Computed values

- reaction MoO(C2H5)F3* + H* → MoOF3* + C2H6* on the Mo(110) surface: r2SCAN+rVV10//rev-vdW-DF2 (remark: the same calculation in rev-vdW-DF2 missed its lab check) activation barrier from the separately adsorbed reactants 1.19 eV
- reaction CCHCH2CC* + O* → CCHCHCC* + OH* on the Ru(0001) surface: rev-vdW-DF2 (remark: this method missed its lab check) activation barrier from the separately adsorbed reactants 1.59 eV